Computed values

At the r2SCAN+rVV10 level, polar orthorhombic (Pca21) HfO2 with Al on 6.25% of the cation sites and compensating vacancies on 1.56% of the O sites ((111) film at -1% biaxial strain, one quasi-random Hf30Al2O63 cell) shows a volume per cation site of 32.47 Å³, a mean polar displacement of the anions from their fluorite sites of 0.244 angstrom and a mean biaxial stress (tension positive) of -3.8 GPa.

At the r2SCAN+rVV10 level, wurtzite Al0.75Sc0.25N with Zn on 8.33% of the cation sites and Si on 8.33% of the cation sites (stress-free, one quasi-random Al28Sc12Si4Zn4N48 cell) shows a volume per cation site of 22.44 Å³, a lattice parameter ratio c/a of 1.556 and a ū (cell-averaged internal parameter) of 0.3903.